{"compound": "amorphous gallium zinc oxide with an atomic Ga:Zn ratio of 1:1", "system": "O atom (bonded to 1 Ga and 2 Zn; 3.48 Å from the defect) at an O vacancy (charge +2; the missing O was bonded to 2 Ga and 1 Zn; nearest metals Ga at 2.0 Å, Ga at 2.1 Å, Zn at 2.1 Å, Ga at 2.2 Å and Ga at 3.2 Å)", "method": "DFT (r2SCAN)", "remark": "not checked against measurements; a learned potential made the glass; includes a lasting rearrangement of the glass; without the cell's charged background, about 0.2 eV higher per unit of positive charge; with the core hole its sign may differ", "ΔEB(O 1s, initial state) with respect to the pristine-film O average [eV]": -0.62, "initial-state ΔBE(O 1s) vs. the same atom without the defect [eV]": -0.13}
{"compound": "aqueous Hf(OH)3-OHf(OH)3 + HF2⁻ reaction (Hf–O cleavage, HfO2 cluster model)", "system": "plus 3 explicit H2O, etchant conc. 1 M, route beginning with attachment of the incoming group to the metal", "method": "LC-ωPBE-D3(BJ)/SMD//B3LYP-D4", "remark": "this method missed its lab check; includes the metal's uptake of water; the metal may hold too few waters; forms with a further bridge, which can be much lower, were left out", "Gibbs free energy of the product complex relative to the separated reactants at 25 °C [kJ/mol]": -159.7}
{"compound": "aqueous half-reaction [Ru(HO2)2(H2O)4]²⁺ + e⁻ ⇌ [Ru(HO2)2(H2O)4]⁺", "system": "ligand, in any protonation state: peroxide", "method": "r2SCAN-D4/SMD//B3LYP-D4 with no outer waters and a literature proton hydration energy", "remark": "the same calculation in ωB97M-V/SMD missed its lab check; the method's mean absolute error on like measurements is 0.26 V; a ligand is largely a radical, so the oxidation state is only formal", "standard reduction potential vs. SHE [V]": 1.00}
{"compound": "polar Pca2₁ ZrO2 with cation-site Al and anion-site H fractions of 6.25% and 3.12% respectively", "system": "stress-free, one Zr30Al2O62H2 SQS, monodomain, 1 = long axis, 3 = polarization direction with fluorite as the nonpolar reference", "method": "r2SCAN+rVV10", "remark": "not checked against measurements", "C11 [GPa]": 347, "C22 [GPa]": 371, "C33 [GPa]": 355, "C23 [GPa]": 123, "C13 [GPa]": 105, "C12 [GPa]": 137}
{"compound": "orthorhombic TiSi2 (titanium disilicide)", "space_group": "Cmcm, No. 63", "system": "free-standing wire, 1.23 nm across and running along [001],, 30 atoms/cell, cell formula Ti10Si20", "method": "PBEsol on rescaled r2SCAN geometries", "electronic density of states at the Fermi energy, N(EF) [states/(eV atom)]": 0.508}
{"compound": "decomposition of chemisorbed or physisorbed CH2C(CH)O to surface-bound CH2C(C)O and H on Al/Ru-terminated RuAl(110)", "method": "harmonic transition-state theory on rev-vdW-DF2", "remark": "this method missed its lab check on barriers", "lg(k_fwd/s⁻¹) at 200 °C": 6.5, "lg(k_fwd/s⁻¹) at 300 °C": 7.7, "lg(k_fwd/s⁻¹) at 400 °C": 8.5, "log10 of the reverse rate constant in s⁻¹ at 300 °C, per site at unit coverages": 6.5}
{"compound": "monoclinic hafnium oxide", "space_group": "P21/c, No. 14", "system": "Lu_Hf-In_Hf pair, net magnetization 1 μB (q = -1), 0 μB (q = -2), metastable geometry for q = -2", "method": "r2SCAN + one-dimensional multiphonon theory with HSE06 coupling", "remark": "one charge is never the lowest (negative U); the pair isn't bound at some charges; the host also self-traps holes; from an extrapolated curve; near or past the s-wave limit, so it only shows fast capture; such values missed their lab check badly, and real capture can be far faster", "direct NMP hole capture cross section, 300 K, charge state -2 [cm²]": 1.6e-12}
{"compound": "polar Pca2₁ Hf0.5Zr0.5O2 with cation-site La and anion-site H fractions of 3.12% and 1.56% respectively", "system": "no applied stress, one quasirandom Zr16Hf15LaO63H supercell, single-domain homogeneous reversal, Pbcm-mediated, O crossing from one side of the cation planes to the other", "method": "DFT (LDA)", "remark": "the same calculation in r2SCAN+rVV10 missed its lab check; real films switch at far lower fields", "intrinsic switching field from the maximum slope of the energy path, forward [MV/cm]": 17.3, "intrinsic coercive field for backward switching, from the steepest slope of the energy path [MV/cm]": 17.3}